Computed values

SnF4(001), top Sn atom (originally bonded to 6 F) carrying 2 Me2amd (the surface has 2 F fewer; Me2amd = N,N'-dimethylacetamidinate), 1.65 nm² cell / r²SCAN+rVV10 / Bader atomic charge of Sn: 2.52 e / total Bader charge of the ligands: -0.59 e / outward shift of the Sn atom: 1.77 Å / length of the shortest bond between Sn and a surface atom: 2.10 Å / number of surface atoms still bonded to the Sn atom: 2